P replacing In near the interface of Al2O3 on In-terminated InP(001), distance into InP from interface 1 of 3.0 Å, interface 1 being the upper (001) face of InP with cation termination, against Al2O3, neighbours 4 P | HSE06 (remark: one site in one model; this method missed its lab check) | Fermi contact term of the P-31 hyperfine interaction on the highest-spin-density atom, charge state +1 841.6 MHz
substitutional P on the Si site with added H near the Al2O3/Si(001) interface, d = 3.2 Å into Si, interface 1: upper Si(001)/Al2O3 | HSE06 (remark: one site in one model; this method missed its lab check) | Fermi contact term of the P-31 hyperfine interaction on the highest-spin-density atom, charge state +1 464.6 MHz
a Si dangling bond (backed by three C) with P in place of the Si near the interface of Al2O3 on 4H-SiC(0001), 0.9 Å into the 4H-SiC from interface 1, the Si face, (0001), of 4H-SiC against Al2O3 | HSE06 (remark: one site in one model; this method missed its lab check) | Fermi contact term of the P-31 hyperfine interaction on the highest-spin-density atom, charge state +1 900.8 MHz